Zn17CrW18N36 (C2/m) by r2SCAN → volume 9.8 Å³ per atom
hexagonal RuB (#187), dilute Cu solute by r2SCAN → heat of solution of Cu 2.16 eV, heat of solution of Cu at saturation 2.16 eV, change of volume by one atom of Cu -0.5 Å³, excess of the heat at saturation over that from the element 0.00 eV
monoclinic Ca2Al3Ge (#8) by r2SCAN → bulk modulus 56 GPa
monoclinic SrAu11Tl (#12) by r2SCAN → energy of formation -0.17 eV per atom
orthorhombic La2ZnO4 (#64) by HSE06 → volume 14.0 Å³ per atom
orthorhombic ZrSbSe (#62), elements: metals by r2SCAN → energy of the cheapest swap of two unlike atoms 2.55 eV
hexagonal LaNi3Ge2 (#194) by r2SCAN → mean energy of a set of vacancies 1.43 eV
hexagonal BiPO4 (#152) by r2SCAN → density 5.51 g/cm³, energy above competing phases 10 meV/atom, cohesive energy 4.92 eV/atom [lab value: density = 5.534 g/cm³ (ximengite, X-ray)]
orthorhombic SrCuScTe3 (#63) by HSE06+D3 → net moment 0.00 μB per atom
orthorhombic Bi3ScO6 (#45) by r2SCAN → energy of formation -1.84 eV per atom
tetragonal CaTa2Ir2 (#139) by r2SCAN → net moment 0.00 μB per atom
monoclinic Li2PbO3 (#15) by r2SCAN → net moment 0.00 μB per atom
tetragonal CuMg2GaTe4 (#121) by r2SCAN+rVV10 → volume 30.1 Å³ per atom
Au9Si2O8(NO3) (P1), (110) surface by r2SCAN (remark: may be polar) → surface energy 0.12 J/m²
orthorhombic BaGa2O3S (#44) by r2SCAN → density 4.85 g/cm³, energy above competing phases 14 meV/atom, cohesive energy 4.93 eV/atom
monoclinic Rb2TaNiSe4 (#15) by r2SCAN+rVV10 (remark: the magnetic order is undecided) → largest atomic moment 0.85 μB, magnetisation 0.05 T, lead of parallel spins over the best other order 0.0 meV per magnetic atom